First-principles data

Al4NPAs2 (P-4m2) by RPA@r2SCAN -> E_form -0.69 eV atom⁻¹
ordered Al0.8Ga0.2As (I-4) by DFT-PBEsol -> E_form -0.41 eV atom⁻¹
Co3Ni (Pmmn) by DFT (LDA) (remark: doubtful: it includes the strain energy of another functional's geometry) -> E_form 0.00 eV atom⁻¹
Ti3NbRu2 (P4/mmm) by hybrid DFT (HSE06) -> E_form -0.65 eV atom⁻¹
WFe4 (I4/m) by DFT (r2SCAN) (remark: doubtful) -> E_form 0.61 eV atom⁻¹
SbTeO (I4/mmm) by LAK -> E_form -0.54 eV atom⁻¹
EuInSbBi (P6/mmm) by PBE+U -> E_form -0.39 eV atom⁻¹
MnN2O2 (P-3m1) by r2SCAN+rVV10 -> E_form -1.17 eV atom⁻¹
Pb2Hg2SSe3 (R3m) by DFT-PBEsol -> E_form -0.23 eV atom⁻¹
Ti7Mo (P4/mmm) by SevenNet-0 (machine-learned potential) (remark: doubtful: it relaxed to a cell whose proportions differ from the given one's by over 8%) -> E_form -0.11 eV atom⁻¹
Ni2Cu3Pt3Al2 (Pm) by DFT (LDA) (remark: doubtful: it includes the strain energy of another functional's geometry) -> E_form -0.20 eV atom⁻¹
Pt2NiPdSe8 (P-1) by r2SCAN+rVV10 -> E_form -0.38 eV atom⁻¹
Pb2STe (Cmmm) by hybrid DFT (HSE06) -> E_form -0.48 eV atom⁻¹
Cd4HgS4Te (Imm2) by DFT (LDA) (remark: doubtful: it includes the strain energy of another functional's geometry) -> E_form -0.49 eV atom⁻¹
Cd2Zn2Se3Te (C2) by PET-MAD-S 1.6 (machine-learned potential) -> E_form -0.75 eV atom⁻¹
KRuF6 (R-3) by vdW-DF-cx (remark: doubtful: it includes the strain energy of another functional's geometry) -> E_form -2.29 eV atom⁻¹